Simulation summary

| Formula | System | Functional | Remark | Energy change from the isolated neutral dangling bond and gaseous H2 to the initial state [eV] | Transition-state energy, E_TS, with the bare neutral dangling bond and H2 in the gas phase as the energy zero [eV] | Final-state energy, E_FS, with the bare neutral dangling bond and H2 in the gas phase as the energy zero [eV] | Reaction energy from isolated reactants to isolated products [eV] |
|---|---|---|---|---|---|---|---|
| carbon dangling bond back-bonded to three silicon atoms near the interface of SiO2 on the polar basal faces of 4H-SiC (model #4) | 0.8 Å into the 4H-SiC from interface 2, the C face, (000-1), of 4H-SiC against SiO2, total charge 0, reaction: C• + H2 → C-H + H | LC-ωPBE | one path at one site in one model; the same calculation in HSE06 missed its lab check | 0.34 | 0.98 | 0.23 | 0.04 |